Simulation summary

HSE06-D3(BJ) on r2SCAN+rVV10 geometries run on ZrSSe-GaSe heterobilayer in AbbA CbA stacking with ZrSSe uppermost, its Se atoms at the interface, Zr in the middle and S outermost, sites labeled bottom to top, uppercase for anions and lowercase for cations, strained to the same lattice parameter (remark: not checked against measurements; sensitive to the layer spacing, which this method didn't relax) finished: E − E(AbbA BaC) = -25.57 meV per unit cell